When GeO (germanium monoxide) (P2$_1$3) is calculated with SCAN0, the theoretical E$_{gap}$ is 4.55 eV.